First-principles data

Crystal	Symmetry	Case	Theory	Remark	Result
TiN(001)/m-ZrO2(010)/TiN(001) stack	-	Ti atom (bonded to 5 N at 2.05 to 2.16 Å; 2.1 Å from the defect's centre; in the electrode's outer plane) at an O vacancy (2.0 Å into the monoclinic ZrO2(010) from the electrode's outer plane) in a stack	LAK ΔSCF on r2SCAN geometries	atoms' shifts narrowly missed their lab check; one small model of the interface; the stack has a lower, rebuilt form; the stack's own moments are left out	Ti 2p3/2 XPS peak position in binding energy (E_F = 0, calibrated to one measured peak) 454.73 eV; Ti 2p core-level shift relative to the mean binding energy inside the defect-free electrode -0.27 eV
amorphous SiO2 with 4.1 OH per nm²	-	band of the Si-O stretch of OH bonded to Si (mixed with the bend of OH bonded to Si; motion of the slab's own bonds; the higher in wavenumber of 2 such; one mode per cell) at the reacting site before the step O-H* + O-SiH3* → (O)2SiH2* + H2 (earlier: SiH3(NiPr2) binds at O-H and loses NiPr2 as HNiPr2), 1.5 nm² cell	GGA-PBEsol	such values missed their lab check in r2SCAN+rVV10; one small patch, and a learned potential made the glass	ω_harm 1051 1/cm
monoclinic InGaZnO4 (IGZO)	P2/m	Li_Zn-Sn_Ga, Ga and Zn ordered in rows, charge +1, spin 1/2, about C1 symmetry, nucleus: O with 2 Ga at 1.91 to 2.12 Å and 2 Zn at 1.97 to 2.01 Å, 2.69 Å from the atom with the most spin	HSE06 hybrid DFT	-	¹⁷O principal hyperfine coupling constant (smallest in magnitude) 0.63 MHz; ¹⁷O A-tensor eigenvalue of intermediate magnitude 0.71 MHz; oxygen-17 hyperfine interaction tensor eigenvalue farthest from zero -21.4 MHz; core-polarization contribution to the ¹⁷O isotropic hyperfine coupling constant 5.94 MHz
amorphous In-Zn-O with In:Zn = 5:1	-	O atom (bonded to 4 In; 2.86 Å from the defect) at an O vacancy (charge +2; the missing O was bonded to 2 In and 1 Zn; nearest metals Zn at 2.3 Å, In at 2.5 Å, In at 2.9 Å, Zn at 3.2 Å and In at 3.2 Å)	r2SCAN meta-GGA	not checked against measurements; a learned potential made the glass; without the cell's charged background, about 0.2 eV higher per unit of positive charge; with the core hole its sign may differ	initial-state oxygen 1s core-electron binding energy minus its mean value in the film without defects 0.32 eV; initial-state O 1s core-level shift (CLS) from the same atom's binding energy in the pristine structure 0.31 eV
Si	Fd-3m	Se on Si's site at the Lomer edge dislocation, Burgers vector 1/2⟨110⟩, line along ⟨110⟩, glide plane (001), core structure: 5/7 ring, one defect per 15.4 Å of line	HSE06 on r2SCAN geometries	the same calculation in r2SCAN missed its lab check; may be much too strong, as the cell's other dislocations add to the shear; the crystal between the cell's cores is strongly sheared	E_b to the dislocation (q = +1, E_b > 0 attractive) 0.90 eV; E_b to the dislocation (q = +2, E_b > 0 attractive) 0.64 eV; E_b to the dislocation (q = 0, E_b > 0 attractive) 1.17 eV
HF-induced Si–H bond breaking in the silicon model cluster SiH(SiH3)(OH)–H in water	-	plus 3 explicit H2O, etchant conc. 1 M, proceeding associatively	r2SCAN-D4/SMD//B3LYP-D4	this method missed its lab check; in ωB97M-V/SMD it lies below a neighboring minimum, so is no barrier from that side	Gibbs free energy of the first transition state (Si-F bond formation and 2 H transfers) relative to the separated reactants at 25 °C 47.6 kJ/mol
vacant Ga site holding 3 added H near the interface between amorphous SiO2 and the amorphous InGaZnO4 beneath it	-	2.6 Å deep in a-InGaZnO4, measured from interface 1	HSE06 hybrid DFT	one site in one model; a metastable level; the glass itself may hold the carrier; includes a wider rearrangement of the stack; this method missed its lab check	defect level (+2/+1) above E_V of a-InGaZnO4 2.34 eV
pseudomorphic Si0.5Ge0.5 layer on the Si(001) substrate	-	Si atom (bonded to 2 Si at 2.33 to 2.35 Å and 2 Ge at 2.39 to 2.42 Å; 3.9 Å from the defect's centre; 4.8 Å into the Si0.5Ge0.5 from the interface) at a Si vacancy (charge 0; 7.7 Å into the Si0.5Ge0.5 from the interface) in a stack	PBEsol ΔSCF on HSE06 geometries	atoms' shifts narrowly missed their lab check; one small model of the interface; the frozen core made Si's shifts 12% too large in test molecules	Si 2p CLS vs. the mean BE in the defect-free Si0.5Ge0.5 interior -0.17 eV; ΔE_init(Si 2p) relative to the mean binding energy inside defect-free Si0.5Ge0.5 -0.09 eV; total Si 2p BE shift minus its initial-state part (ref. mean line inside defect-free Si0.5Ge0.5) -0.08 eV
H–Ge(100)(2×1) with one Ge–H bond per dimer atom	-	band of the bend of GeH bonded to three Ge (2 modes per cell) at the reacting site before the step Ge-H* + Hf(NEtMe)4 → Ge-NEtMe* + HfH(NEtMe)3, simulation cell of 1.3 nm²	rev-vdW-DF2	not checked against measurements	infrared intensity per cell for polarization perpendicular to the surface 0.3 km/mol
corundum (alumina)	-	C_Al-Si_Al, charge -1, spin 1/2, about C1 symmetry, nucleus: O with 1 C at 1.41 Å and 2 Al at 1.83 to 2.10 Å, 1.41 Å from the atom with the most spin	HSE06 hybrid DFT	-	N_p↑ − N_p↓ in the atom's PAW sphere 0.047 electrons
aqueous-phase conversion of [Ru(CH2N5)(H2O)5]⁺ to [Ru(CH2N5)(OH)(H2O)4] with release of H⁺	-	ligand, in any protonation state: 5-aminotetrazolate	ωB97M-V/C-PCM//B3LYP-D4 with no outer waters and a literature proton hydration energy	the same calculation in ωB97M-V/SMD missed its lab check	pKa (25 °C) 10.3
uncovered (0001) face of cobalt	-	B atom (bonded to 3 Cl, and to 3 Co of the surface) of intact adsorbed BCl3, θ = 1.19 nm⁻²	r2SCAN on r2SCAN+rVV10 geometries	at best metastable, as a reacted form is lower	B Bader charge (ground state) 1.24 e; QTAIM charge of B in the presence of the core hole, including the hole's charge 0.06 e; core-hole-induced increase in the adsorbate's Bader electron count (overestimates CT) 0.98
cleavage of the Si–C bond in Si(OSiH3)2(OH)-CH3, a molecular model of low-k organosilicate glass, by the NH2O⁻ ion in water	-	plus 3 explicit H2O, etchant conc. 1 M, proceeding associatively	LC-ωPBE-D3(BJ)/SMD//B3LYP-D4	this method missed its lab check	ΔG_RC relative to isolated reactants (T = 25 °C) -16.5 kJ/mol; Gibbs energy of the first transition state relative to the separated reactants (2 Si-O bonds form and H transfer, 25 °C) 115.3 kJ/mol; G(adduct intermediate) − G(separated reactants) at 25 °C 72.5 kJ/mol; G_rel(TS2) at 25 °C (Si–C bond rupture and H transfer, separated reactants = 0) 135.2 kJ/mol; free energy of the product complex with respect to the isolated reactants at 25 °C -88.4 kJ/mol
Al/Mo-codoped Hf0.5Zr0.5O2 in the antipolar Pbca phase, 12.5 cation% Al and 6.25 cation% Mo	-	relaxed lattice parameters and positions (zero stress), one Hf13Zr13Al4Mo2O64 SQS, no configurational averaging	r2SCAN+rVV10	-	effective coordination number of Al 5.2; mean bond length around Al 1.955 Å; effective coordination number of Hf 6.8; mean bond length around Hf 2.129 Å; effective coordination number of Zr 6.7; mean bond length around Zr 2.138 Å
zinc-blende boron phosphide	F-43m	Br_P	DD-RSH-CAM	-	nearest-neighbour Br–B distance, charge state +1 2.15 Å; magnitude of the Br displacement from its lattice site for defect charge +1 0.03 Å; nearest-neighbour Br–B distance, charge state 0 2.15 Å; magnitude of the Br displacement from its lattice site for defect charge 0 0.02 Å
cubic ZnS:Ga (F-43m) with Ga_Zn on 3.12% of Zn sites, 8.0×10²⁰ cm⁻³	-	periodic neutral impurities, r2SCAN lattice of the undoped host, spin-orbit coupling neglected	LAK on r2SCAN geometries	not checked against measurements; one dopant per cell can't show mixed charge states	number of free carriers per dopant atom in the host bands 0.00